Computed values

Tl-2212 (Tl₂Ba₂CaCu₂O₈) | HSE06 | electron effective mass along the lightest direction: 1.2 m0 | conduction-band effective mass along the heaviest axis: 2.7 m0 | n-type DOS effective mass: 1.2 m0 | effective density of states in the conduction band at 300 K: 3.5e+19 cm⁻³ | hole eff. mass: 0.65 m0 | smallest eigenvalue of the hole effective mass tensor: 0.43 m0